| Compound | Space group | Theory | Result |
|---|---|---|---|
| orthorhombic Ni1 Pt6 Sb1 | Fmmm, no. 69 | DFT (r2SCAN) | average Bader volume of Ni 10.5 Å³; average Bader volume of Pt 16.3 Å³; average Bader volume of Sb 14.6 Å³ |
| monoclinic Ag1 Mn2 Se6 Tl3 | C2/m, no. 12 | DFT (r2SCAN) | average Bader volume of Tl 27.6 Å³; average Bader volume of Ag 18.8 Å³; average Bader volume of Mn 11.4 Å³; average Bader volume of Se 27.2 Å³ |